Computed values

* Ir3 V1 [Pm-3m], monocrystalline with (111) top facet, current flow in the plane of that facet and normal to [10-1], zero surface specularity: r2SCAN + a Boltzmann size-effect model (remark: not checked against measurements; its bulk resistivity comes from a calculation that missed its lab check) square-wire resistivity at 295 K (5 nm wide) 31.5 μΩ cm, square-wire resistivity at 295 K (10 nm wide) 21.3 μΩ cm, square-wire resistivity at 295 K (20 nm wide) 16.0 μΩ cm
* wurtzite GaN with Ge on 6.25% of the cation sites and compensating vacancies on 2.08% of the cation sites, stress-free, one quasi-random Ga44Ge3N48 cell, uniform polarization reversal through the layered hexagonal structure: HSE06 on r2SCAN+rVV10 geometries calculated band gap (at the transition state) 2.53 eV
* beta-Si₃N₄, complex of interstitial hydrogen and a magnesium-on-silicon substitution, defect charge 0, Cs point symmetry: PBEsol at r2SCAN's lattice bond length H-N (at the defect) 1.043 Å
* Si(110) covered with hydrogen except at the reacting site, band of the bend of SiH bonded to Si (one mode per cell) at the reacting site after the step Si2H5* → SiH* + SiH4(g) (at two bonded surface atoms (Si-Si2H5 and Si-H)), cell area 1.3 nm²: r2SCAN+rVV10 (remark: not checked against measurements; this method's intensities are noisy on Si and Ge, and weak ones by twofold or more; the product may have lower forms) infrared intensity (per cell, field normal to the surface) 0.3 km/mol